DFT results

TiN(100) (clean surface), reaction RuCp2 → C10H9Ru* + H* (by C-H scission, with the H going to the surface's N; RuCp2 = bis(cyclopentadienyl)ruthenium) at a full inhibitor layer of trimethoxy(propyl)silane (bound by Si(nPr)(OMe)3 → SiC5H13O2* + CH3O*; 1.7 per nm²), 1.78 nm² cell | r2SCAN+rVV10 (remark: not checked against measurements) | transition-state energy (relative to the separated reactants): 1.55 eV | activation barrier (from the adsorbed state): 2.04 eV | shift of the transition-state energy by the inhibitor (inhibited less uninhibited surface, each at its best site): 1.32 eV | reaction energy (from the separated reactants to the adsorbed products): 1.28 eV
P21/c monoclinic phase of HfO2 with Ga dopants at 18.8% of cation sites and charge-neutralizing O vacancies at 4.69% of sites, stress-free, one quasi-random Hf26Ga6O61 cell | HSE06 on r2SCAN+rVV10 geometries (remark: not checked against measurements) | computed band gap (counting any defect levels): 5.50 eV
quartz (SiO2) (P3_221, #154), Cu in an interstitial position complexed with a N atom occupying an O lattice site, in its lowest form at each charge | HSE06 (remark: the supercell may bias an open shell's anisotropy; not checked against measurements) | slope of the formation energy with tensile biaxial strain in the (001) plane (charge +2, Fermi level at the valence band top): -29 meV/% | slope of the formation energy with tensile strain under uniaxial stress along [100] (charge +2, Fermi level at the valence band top, minimum over orientations): -29 meV/% | slope of the formation energy with tensile strain under uniaxial stress along [100] (charge +2, Fermi level at the valence band top, maximum over orientations): 5 meV/%
amorphous mixed oxide of indium, gallium and zinc in the atomic proportions 1:1:2, O atom (bonded to 3 Ga; 2.86 Å from the defect) at an O vacancy (charge +2; the missing O was bonded to 1 In and 2 Ga; nearest metals In at 2.2 Å, Ga at 3.0 Å, Ga at 3.0 Å, Zn at 3.1 Å and Ga at 3.4 Å) | r2SCAN (remark: not checked against measurements; a learned potential made the glass; without the cell's charged background, about 0.2 eV higher per unit of positive charge; with the core hole its sign may differ) | initial-state O 1s binding-energy shift (relative to its element's mean in the defect-free film): 1.01 eV | initial-state O 1s binding-energy shift (relative to the same atom without the defect): 0.40 eV
a-Ta2O5 with an OH site density of 4.7 sites/nm², reaction Ru(tmm)(CO)3 → Ru(tmm)(CO)2* + CO (Ru(tmm)(CO)3 = tricarbonyl(trimethylenemethane)ruthenium) at a full inhibitor layer of aniline (bound by aniline + OH* → C6H6N* + H2O; 3.9 per nm²), less one molecule per cell,, 1.27 nm² cell, gas at 10 Pa | transition-state theory on ωB97M-V//r2SCAN+rVV10 (remark: not checked against measurements; one patch of a glass that a learned potential made; the slab has a lower form; with estimated vibrations) | log10 of the rate constant of the reaction from the adsorbed state in s⁻¹ (250 °C): -5.7
a shorted capacitor of polar (Pca21) Hf0.5Zr0.5O2 (001) between Cu(110) electrodes, 8 cation planes thick, ordered alloy, fcc Cu strained to fit the film, abrupt single-domain model, polarization counted from cubic fluorite | LDA on r2SCAN+rVV10 geometries (remark: the same calculation in HSE06 missed its lab check) | electron barrier (interface that the polarization points away from): 1.63 eV | electron barrier (interface that the polarization points toward): 1.71 eV | hole barrier (interface that the polarization points away from): 2.35 eV | hole barrier (interface that the polarization points toward): 2.27 eV
wurtzite AlN, W in an interstitial position, neutral, 1e20 defects/cm³ | r2SCAN + T-matrix and Boltzmann transport (remark: this method missed its lab check) | lattice thermal conductivity at 300 K (perpendicular to c): 78.7 W/(m K) | lattice thermal conductivity at 300 K (along c): 85.3 W/(m K)
zinc blende Al0.75Sc0.25N with Ca on 4.17% of the cation sites and Zr on 4.17% of the cation sites, stress-free, one quasi-random Al32Sc12Zr2Ca2N48 cell | r2SCAN+rVV10 | effective coordination number of Zr: 4.0 | mean bond length of Zr: 2.069 Å | effective coordination number of N: 3.8 | mean bond length of N: 1.952 Å